Formula & Space group & Case & Theory & Remark & Electron effective mass [mₑ] \\
\hline
Sc5InN6 & Cmmm & +1% biaxial strain in the (100) plane & DFT (r2SCAN) & - & 0.31 \\
ordered W0.5Mo0.5O3 & Cmm2 & +3% uniaxial strain along [001] & DFT (PBEsol) & doubtful & 0.33 \\
Al5BN6 & R3 & - & r²SCAN+rVV10 & - & 0.35 \\
Cd3F2Br2Cl2 & Fmmm & -1% uniaxial strain along [001] & DFT (PBE) & - & 0.30 \\